Calculated properties

formula & case & method & remark & migration barrier counted from the lowest metastable state on its path (across [-1-11]) [eV] & saddle-point energy relative to the unreconstructed defect (across [-1-11]) [eV] \\
\hline
W adatom on Si/W-terminated W5Si3-type W5Si3(101) & unreconstructed surface & PBEsol & the same calculation in r2SCAN missed its lab check on pure metals' adatoms; its lowest form is W on Si's site plus Si adatom; a lower path may exist; another, rearranged cut of this plane is lower; this ideal face wouldn't be stable in equilibrium; the path runs obliquely to this direction & 1.91 & 1.91 \\